Computed values

LAK on r2SCAN geometries gives a Ga atom (bonded to 4 O; 3.65 Å from the defect) at interstitial H (charge -1; as H on metal; nearest metals Ga at 1.6 Å, Zn at 1.8 Å, Ga at 2.9 Å, Ga at 3.2 Å and Zn at 3.2 Å) in amorphous oxide of Ga and Zn in the atomic ratio 2:1 (remark: such values missed their lab check; a learned potential made the glass; usually not the lowest form at this charge; includes a lasting rearrangement of the glass; the sign means little, as η is near 1) a ⁷¹Ga C_Q of -15.2 MHz.
LAK on r2SCAN geometries gives a Ga atom (bonded to 4 O; 3.95 Å from the defect) at interstitial H (charge -1; as a hydroxyl; nearest metals Ga at 2.4 Å, Zn at 2.5 Å, In at 2.5 Å, Zn at 3.0 Å and In at 3.0 Å) in low-density amorphous InGaZnO4 (4.75 g/cm³) (remark: such values missed their lab check; a learned potential made the glass; it may ionize in a larger cell; metals trap two of the electrons, and in HSE06 such forms are almost never as stable as charge +1) a ⁷¹Ga C_Q of 28.1 MHz.
DFT-r2SCAN gives a Ga atom (bonded to 4 O at 1.82 to 1.91 Å) in amorphous oxide of In and Ga in the atomic ratio 1:5 (undefected host, quenched structure no. 2) (remark: such values missed their lab check; a learned potential made the glass) a ⁷¹Ga C_Q of 13.3 MHz and a quadrupolar asymmetry parameter η_Q of 0.17.
HSE06 on r2SCAN geometries gives a Ga atom (bonded to 4 O; 3.94 Å from the defect) at interstitial H (charge +1; as a hydroxyl; nearest metals Ga at 2.5 Å, Ga at 2.5 Å, Zn at 2.6 Å, Zn at 2.9 Å and Ga at 3.1 Å) in amorphous oxide of Ga and Zn in the atomic ratio 5:1 (remark: such values missed their lab check; a learned potential made the glass) a ⁷¹Ga C_Q of 10.7 MHz.
HSE06 on r2SCAN geometries gives a Ga atom (bonded to 5 O; 2.70 Å from the defect) at interstitial H (charge -1; as a hydroxyl; nearest metals Ga at 2.4 Å, In at 2.4 Å, Ga at 2.4 Å, In at 2.7 Å and Ga at 2.7 Å) in amorphous oxide of In and Ga in the atomic ratio 2:1 (remark: such values missed their lab check; a learned potential made the glass; the structure isn't a minimum in HSE06; metals trap two of the electrons, and in HSE06 such forms are almost never as stable as charge +1) a ⁷¹Ga C_Q of -25.2 MHz.
DFT-r2SCAN gives a Ga atom (bonded to 4 O; 3.68 Å from the defect) at an O vacancy (charge +2; the missing O was bonded to 2 In and 1 Ga; nearest metals In at 2.3 Å, In at 2.3 Å, Ga at 2.4 Å, Zn at 2.6 Å and Zn at 3.4 Å) in a-In–Ga–Zn–O with cation ratio In:Ga:Zn = 4:2:3 (remark: such values missed their lab check; a learned potential made the glass) a ⁷¹Ga C_Q of 13.2 MHz and a quadrupolar asymmetry parameter η_Q of 0.52.
LAK on r2SCAN geometries gives a Ga atom (bonded to 4 O; 3.44 Å from the defect) at an O vacancy holding two H (charge +2; as one H on metal and a hydroxyl; the missing O was bonded to 2 In and 2 Ga; nearest metals Ga at 2.0 Å, In at 2.2 Å, Ga at 2.2 Å, In at 2.7 Å and Ga at 3.4 Å) in amorphous oxide of In and Ga in the atomic ratio 3:1 (remark: such values missed their lab check; a learned potential made the glass; the sign means little, as η is near 1) a ⁷¹Ga C_Q of -14.4 MHz.
HSE06 on r2SCAN geometries gives a Ga atom (neighbours O at 1.83, 1.83 and 1.84 Å; H at 1.68 Å; nearest metal Ga at 2.93 Å; 1.68 Å from the defect) at an O vacancy holding one H (charge -1; as H on metal; the missing O was bonded to 1 In and 2 Ga; nearest metals Ga at 1.8 Å, Ga at 2.0 Å, Ga at 2.8 Å, In at 3.0 Å and Zn at 3.3 Å) in a-In–Ga–Zn–O with cation ratio In:Ga:Zn = 1:3:2 (remark: such values missed their lab check; a learned potential made the glass; metals trap two of the electrons, and in HSE06 such forms are almost never as stable as charge +1; includes a lasting rearrangement of the glass) a ⁷¹Ga C_Q of 15.5 MHz and a quadrupolar asymmetry parameter η_Q of 0.66.
r2SCAN with semicore states gives a Ga atom (bonded to 4 O at 1.80 to 1.92 Å) in a-In–Ga–Zn–O with cation ratio In:Ga:Zn = 2:2:1 (undefected host, quenched structure no. 3) (remark: such values missed their lab check; a learned potential made the glass) a ⁷¹Ga C_Q of 22.3 MHz.
r2SCAN with semicore states gives a Ga atom (bonded to 5 O at 1.86 to 2.01 Å) in amorphous oxide of In and Ga in the atomic ratio 1:1 (undefected host, quenched structure no. 2) (remark: such values missed their lab check; a learned potential made the glass) a ⁷¹Ga C_Q of 9.7 MHz.
HSE06 on r2SCAN geometries predicts that a Ga atom (bonded to 4 O at 1.81 to 1.86 Å) (the lower in coupling of 2 such) in Ga2O3 in the amorphous phase (undefected host, quenched structure no. 4) (remark: such values missed their lab check; a learned potential made the glass) has a ⁷¹Ga C_Q of 8.0 MHz.
HSE06 on r2SCAN geometries gives a Ga atom (bonded to 5 O at 1.88 to 2.09 Å) in amorphous oxide of Ga and Zn in the atomic ratio 1:1 (undefected host, quenched structure no. 1) (remark: such values missed their lab check; a learned potential made the glass) a ⁷¹Ga C_Q of -23.1 MHz.
DFT-r2SCAN gives a Ga atom (bonded to 4 O; 3.51 Å from the defect) at interstitial H (charge -1; as H on metal; nearest metals Zn at 1.7 Å, Ga at 1.7 Å, Zn at 2.8 Å, Zn at 2.9 Å and Ga at 3.1 Å) in a-In–Ga–Zn–O with cation ratio In:Ga:Zn = 5:1:3 (remark: such values missed their lab check; a learned potential made the glass; usually not the lowest form at this charge; includes a lasting rearrangement of the glass) a ⁷¹Ga C_Q of -11.6 MHz and a quadrupolar asymmetry parameter η_Q of 0.15.
LAK on r2SCAN geometries gives a Ga atom (bonded to 4 O at 1.76 to 1.96 Å) in amorphous In-Ga-Zn oxide (In:Ga:Zn = 1:3:6) (defect-free, quenched sample 1) (remark: such values missed their lab check; a learned potential made the glass) a ⁷¹Ga C_Q of -33.2 MHz.
LAK on r2SCAN geometries gives a Ga atom (bonded to 4 O; 3.68 Å from the defect) at an O vacancy (charge 0; the missing O was bonded to 2 In and 2 Ga; nearest metals Ga at 1.5 Å, In at 1.9 Å, In at 2.3 Å, Ga at 2.5 Å and Ga at 3.4 Å) in amorphous oxide of In and Ga in the atomic ratio 1:2 (remark: such values missed their lab check; a learned potential made the glass) a ⁷¹Ga C_Q of 18.1 MHz.
LAK on r2SCAN geometries gives a Ga atom (bonded to 4 O; to 5 O without the defect; 2.28 Å from the defect) at an O vacancy (charge +2; the missing O was bonded to 3 Ga; nearest metals Ga at 1.8 Å, Ga at 2.1 Å, Ga at 2.3 Å, In at 2.8 Å and Ga at 3.3 Å) in a-In–Ga–Zn–O with cation ratio In:Ga:Zn = 1:4:1 (remark: such values missed their lab check; a learned potential made the glass; includes a lasting rearrangement of the glass) a ⁷¹Ga C_Q of 17.7 MHz.